Calculated properties

formula & symmetry & case & measured & method & remark & result \\
\hline
Ni9TaSb2 & No. 59 & - & - & DFT-r2SCAN & - & density 10.68 g/cm³; energy above competing phases 47 meV/atom; cohesive energy 4.73 eV/atom; states at Fermi level 0.68 per eV per atom \\
ZnNd2Sb4 & No. 115 & (112) face & - & r2SCAN+rVV10 & - & work function 4.4 eV \\
Pb3SiO5 & No. 4 & - & - & DFT-HSE06 & - & theoretical least direct gap 3.31 eV; theoretical band gap with spin-orbit coupling 2.99 eV; density 7.92 g/cm³; energy above competing phases 13 meV/atom \\
CdBa15O4F24 & No. 8 & - & - & PBE0 & - & theoretical band gap 5.5 eV \\
Cu7PbSr8F32 & No. 71 & - & - & r2SCAN+U & - & bulk modulus 69 GPa \\
In4HgTe3 & No. 13 & - & - & r2SCAN+rVV10 & 66% if the elements aren't told apart & share of the equilibrium shape on its main form of face 43 % \\
Mn3Ni2O8 & No. 12 & (100) face & - & HSE06, as a correction to r2SCAN+U+rVV10 & - & ionisation energy by HSE06 6.43 eV; electron affinity by HSE06 at the most stable face 3.56 eV \\
InNi4 & No. 87 & - & - & DFT-r2SCAN & - & bulk modulus 170 GPa \\
Rh3YB2 & No. 191 & - & - & r2SCAN+rVV10 & - & magnetic moment 0.0 μB per atom \\
gurimite (V2Ba3O8) & - & - & density 5.2 g/cm³ (Sr3(PO4)2 type, single crystal, X-ray density, X-ray diffraction) & r2SCAN+rVV10 & - & density 5.24 g/cm³; energy above competing phases -151 meV/atom; cohesive energy 6.21 eV/atom \\
In2AgAsSe2 & No. 119 & - & - & HSE06+D3 & - & volume 27 Å³ per atom \\
LiCaAu5 & I-4m2 & (110) surface & - & DFT-r2SCAN & - & adsorption energy of whole H2 in r2SCAN -0.11 eV \\